DFT results

PBEsol run on ZnSe2 [Pa-3], on the lattice of CdSe2 (remark: doubtful: a control may not isolate what it is meant to, or may not be quite as described) finished: elastic stiffness coefficient c11 = 14.25 GPa, elastic stiffness coefficient c12 = 30.67 GPa, elastic stiffness coefficient c44 = 28.87 GPa